First-principles data

| Crystal | Space group | Functional | Atomic volume [Å^3/atom] |
|---|---|---|---|
| CoCuAl4 | I422 | DFT (LDA) | 13.5 |